{"formula": "bare noncrystalline HfO2", "case": "reaction Ru(tmm)(CO)3 → Ru(tmm)(CO)2* + CO (Ru(tmm)(CO)3 = tricarbonyl(trimethylenemethane)ruthenium) at a full inhibitor layer of aniline (bound by aniline → C6H6N* + H*; 1.7 per nm²), 1.19 nm² supercell, gas pressure 10 Pa", "xc": "transition-state theory on ωB97M-V//r2SCAN+rVV10", "remark": "not checked against measurements; an unconfirmed saddle; one patch of a glass that a learned potential made; with estimated vibrations", "log10 of the net rate per site in s⁻¹, ignoring competing reactions (150 °C)": -13.4, "log10 of the net rate per site in s⁻¹, ignoring competing reactions (250 °C)": -11.0, "log10 of the net rate per site in s⁻¹, ignoring competing reactions (350 °C)": -9.4}